ML α-In2Se3 (uniform polarization reversal at fixed lattice) was studied in HSE06 on r2SCAN+rVV10 geometries (remark: not checked against measurements; not at this method's own saddle), where its switching barrier equals 75.16 meV per 5-atom cell.

Within r2SCAN, α-In2Se3-like monolayer Ga2Se3 (+1% isotropic in-plane strain, all dipoles reversed in unison, cell fixed along the path) (remark: not checked against measurements) is found to have a switching barrier of 22.13 meV per 5-atom cell.